First-principles data

| crystal | space group | method | remark | result |
|---|---|---|---|---|
| RbCs₂As | Fm-3m, No. 225 | AM05 | - | Poisson's ratio ν_H in the Hill approximation 0.356 |
| Ti₄W₅ | P-3m1, No. 164 | EAM (force field) | without LO-TO splitting | highest phonon wavenumber at q = 0 (without LO–TO splitting) 298 cm-1 |